Simulation summary

Within r2SCAN, Si on Hf's site in monoclinic HfO2 (P21/c) is found to have a distance from the Si atom to its nearest neighbour, O (charge +4) of 1.69 Å, a displacement of the Si atom from the lattice site (charge +4) of 0.57 Å, a distance from the Si atom to its nearest neighbour, O (charge +3) of 1.71 Å, a displacement of the Si atom from the lattice site (charge +3) of 0.47 Å, a distance from the Si atom to its nearest neighbour, O (charge +2) of 1.66 Å and a displacement of the Si atom from the lattice site (charge +2) of 0.63 Å.
W (single atom) / free-standing pristine 1L 1T-HfSe₂ (as-landed position, N_sheet = 48 with PBC) was studied in HSE06+rVV10 on r2SCAN+rVV10 geometries, where its highest filled level relative to the vacuum (on the atom's side) equals -5.74 eV and its lowest empty level relative to the vacuum (on the atom's side) equals -4.42 eV.